Crystal  Symmetry  Case  Method  Mean atomic volume [Å3/atom]
CdSnO2 (cadmium tin oxide)  Pmm2  P = 4 GPa  r2SCAN+D3(BJ)  15.6